Calculated properties

LDA run on V2AlC MAX phase (P63/mmc), -1.6% biaxial strain in the (11-20) plane finished: electronic DOS in a window of about ±0.2 eV centered on the Fermi energy = 0.544 states/eV per atom
PET-OMAD-S+D3(BJ) (machine-learned potential) run on Hf1 Pt2 S1 Se5 (Cm, No. 8) (remark: doubtful: it relaxed to a cell whose proportions differ from the given one's by over 8%) finished: K_0 = 55 GPa
AM05 run on Cr1 Li1 S2 (C2/m, No. 12), at a pressure of 1.5 GPa finished: computed electronic band gap = 0.6 eV
r2SCAN run on Ag1 Cu1 Ga2 W4 (Pm, No. 6) finished: length of lattice vector a = 4.381 Å, unit-cell parameter b = 3.175 Å, unit-cell parameter c = 8.905 Å, mass density = 14.03 g/cm^3, mean nearest-neighbour distance = 2.657 Å, β (conventional cell) = 91.61 degrees
PBEsol run on Ti1 Y5 Zn6 (Immm, No. 71) finished: formation energy per atom = -0.3 eV per atom
PBEsol run on TiCr2Ag9 (P4/mmm), on the lattice of TiCr2Pt9 finished: transverse elastic wave velocity in the polycrystal = 2.210 km/s, Θ_D (elastic) = 304.6 K
SCAN run on Ba2 O5 Zr2 (P4/mmm, No. 123) finished: atomic volume = 16 A^3/atom
PET-OMAD-S (machine-learned potential) run on Bi1 Pd8 Sn2 (C2/m, No. 12), +0.8% [100] uniaxial strain finished: strain energy per atom = 0.254 meV per atom, uniaxial tensile stress (negative in compression) = 0.615 GPa